pristine Cu(111), surface Cu atom (bonded to 9 Cu, and to N of the adsorbate; 0.2 Å above the adsorbate-free surface's top heavy atom) beside intact adsorbed HNMe2, surface concentration Γ = 1.14 nm⁻²; RPBE ΔSCF on r2SCAN+rVV10 geometries (remark: its lab check passed, but had no case like this); Cu 2p3/2 core-electron binding energy (CEBE) from EF on a scale anchored to one measured line 932.49 eV; EB(Cu 2p3/2) − EB(substrate Cu 2p3/2) -0.32 eV
bare (111) face of Cu2O, surface Cu atom (bonded to 2 O; 0.7 Å below the surface's top heavy atom; one of 12 alike); PBEsol ΔSCF on r2SCAN+rVV10 geometries (remark: its lab check passed, but had no case like this; another termination may be more stable; the surface is metastable, as it has a lower form; its calibration, in a metal, may not carry over; less sure, as electrons probably drifted into a level that the hole pulls down; less sure for a transition metal in a compound); Cu 2p3/2 XPS binding energy on the vacuum scale with single-line experimental calibration 937.68 eV